According to DFT (LDA), Sb on the Te site (site 5 of 5) in ordered Mg0.4Cd0.6Te [P1, no. 1] (1-in-15 replacement) (remark: doubtful: the moment doesn't fit the electron count, so bands are partly filled on this k-mesh) has a total spin magnetic moment of the cell of 0.537 μB and a max. atomic spin moment ms of 0.162 μB.